Calculated properties

PET-MAD-S 1.6 (machine-learned potential) predicts that ordered Cd$_{0.5}$Zn$_{0.5}$Se (space group Pmn2$_{1}$) has a shear modulus (Hill average) of 21.06 GPa, a Young's modulus (Hill average) of 55.85 GPa, a Poisson's ratio (Hill average) of 0.326, a longitudinal speed of sound in a polycrystal of 3.868 km/s, a transverse speed of sound in a polycrystal of 1.966 km/s and an elastic Debye temperature of 222.7 K. MS-B86bl predicts that the (10-10) surface plane of CrAg$_{2}$O$_{2}$ (space group P-3m1) (5.0 Å thick film) has a work function of 4.49 eV. AM05 predicts that the point defect $\mathrm{Y_{La}}$ (11-fold site) in CoLa$_{2}$Ge$_{2}$ (space group C2/m) (1 in every 12 substituted) (remark: doubtful: it includes the strain energy of another functional's geometry) has a substitution energy of 0.03 eV. MACE-MPA-0 (machine-learned potential) predicts that the (110) surface plane of CoRhMnSi (space group F-43m) (6.1 Å thick film) has a surface energy of 1.77 J/m².